First-principles data

Calculations on a neutral F vacancy (site 2 of 3) in a sheet of MgV2O2F8 (26-atom cell) with PBEsol yield an electron affinity (EA) of 6.3 eV.
Calculations on the (110) face of Cs3CoH6 in Fm-3m, cubic (d_slab = 9.3 Å) with PBEsol yield an electron affinity (EA) of 1.7 eV.
Calculations on a sheet of InAlS2Se in Cmc2_1, orthorhombic (thickness of 2 layers) with revTPSS yield an electron affinity (EA) of 4.5 eV.
With LDA, we obtain for a sheet of Ga2SeS an electron affinity (EA) of 3.9 eV.
With HSE06, we obtain for the (110) face of CuZnAs in F-43m, cubic (d_slab = 4.1 Å) (remark: doubtful: this k-mesh is coarse for a metal) an electron affinity (EA) of 3.3 eV.
Calculations on the (110) face of CaPtAs in Pmc2_1, orthorhombic (d_slab = 3.9 Å) with r2SCAN+rVV10+SOC yield an electron affinity (EA) of 2.3 eV.
Calculations on a sheet of BaBi2F12 in P-1 (2 layers) with rVV10 yield an electron affinity (EA) of 8.2 eV.
Calculations on a sheet of Cu2SnCl6 in R3 (2 layers) with HSE06+D3 (remark: doubtful) yield an electron affinity (EA) of 4.6 eV.